First-principles data

trigonal Ga2InPAs2 [P3m1] by MACE-MPA-0 (machine-learned potential) => E_f -0.30 eV per atom
rhombohedral Cd3S2Se [R3m] by GGA-PBEsol => E_f -0.61 eV per atom
trigonal MgCdHg2Te4 [P3m1] by MACE-MPA-0 (machine-learned potential) => E_f -0.44 eV per atom
La2Y3LuO9 [P3m1] by SevenNet-0 (machine-learned potential) => E_f -3.50 eV per atom